Calculated properties

According to DFT-HSE06, interstitial H in rock-salt PbSe [Fm-3m] has a shortest H–Se separation, defect charge +1 of 1.50 Å and a shortest H–Pb separation, defect charge -1 of 2.21 Å.